Simulation summary

crystal; space group; case; theory; remark; result
PtPd3Ge4; Pm; -1% biaxial strain in the (001) plane; GGA-PBEsol; -; "D(E) averaged from about 0.2 eV below to about 0.2 eV above EF 0.302 states/eV per atom; strain energy per atom 1.916 meV/atom; average in-plane stress (σxx + σyy)/2 (tensile > 0) -1.854 GPa"
NaCl-type YSe; -; -; LDA (VWN); -; "D(E) averaged from about 0.2 eV below to about 0.2 eV above EF 0.497 states/eV per atom; mean Fermi velocity ⟨vF⟩ 8.456 10⁵ m/s"
B2 FeSi; -; -; GGA-PBEsol; doubtful; D(E) averaged from about 0.2 eV below to about 0.2 eV above EF 0.217 states/eV per atom
tetragonal intermetallic MnFeNi6; P4/mmm; under biaxial strain of +1.5% in the (100) plane, other dimensions fixed; GGA-PBEsol; -; "D(E) averaged from about 0.2 eV below to about 0.2 eV above EF 0.753 states/eV per atom; degree of spin polarisation around EF -37.85 %; maximum local spin moment 3.276 μ_B; strain energy per atom 6.740 meV/atom; average in-plane stress (σxx + σyy)/2 (tensile > 0) 6.444 GPa"